Within DFT (PBEsol), the band of the N-C stretch of CH3 bonded to N (mixed with the C-C stretch of CH3 bonded to C; the lower in wavenumber of 2 such; one mode per cell) at the reacting site after the step N-H* + Hf(NEtMe)4 → N-Hf(NEtMe)3* + HNEtMe on (101)-oriented alpha-cristobalite SiO$_2$ with 4.9 surface NH$_2$ sites per nm² (1.6 nm² cell) (remark: not checked against measurements; one of several forms of this termination; the product may have lower forms; rough, from few k-points) is found to have an IR band intensity per simulation cell (sum over both field directions parallel to the surface) of 190 km/mol.